m-HfO2, Mg substitutional on Hf complexed with a vacant O site, charge 0, on the O site with 3 Hf at 2.04 to 2.14 Å, atom: Hf with 6 O at 2.02 to 2.15 Å, 2.3 Å from the defect / HSE06 ΔSCF on r2SCAN geometries (remark: such values missed their lab check, which had only other elements; the frozen core may make Hf's shifts 10 to 20% too large) / binding-energy shift of the Hf 4f photoemission peak from its position in the defect-free material 0.27 eV